DFT results

SrHfB₂O₆ in R3̄, No. 148 by hybrid DFT (HSE06) -> calculated minimum vertical gap between the valence and conduction bands 7.20 eV
YSrSi₄N₇ in P6₃mc, No. 186 by HSE06 with spin-orbit coupling where it matters, at 300 K -> density of states effective mass for electrons mde with the HSE06 hybrid functional 0.48 m_e